Computed values

Q: What does HSE06 give for an Al dopant on an In site neighboring a Zn dopant on an In site in cubic indium(III) oxide (charge 0, spin 1/2, on the In site with 6 O at a mean 2.18 Å and the In site with 6 O at a mean 2.19 Å, about C1 symmetry, nucleus: In with 6 O at 2.13 to 2.35 Å, 2.35 Å from the atom with the most spin) (remark: a lower, rearranged state exists; the isotropic part lacks core polarization)?
A: The indium-115 isotropic HFC constant is -39.7 MHz and the axial hyperfine parameter b for indium-115 (with A∥ = a + 2b) is -2.16 MHz.